Computed values

When GeIrMgRu(110) surface (F-43m) (6.4 Å slab) is calculated with SevenNet-l3i5 (machine-learned potential), the surface energy is 1.47 J/m2.

When AsCeORu(100) surface (P4/nmm) (8.1 Å slab) is calculated with r2SCAN+SOC (remark: doubtful: it includes the strain energy of another functional's geometry), the surface energy is 1.52 J/m2.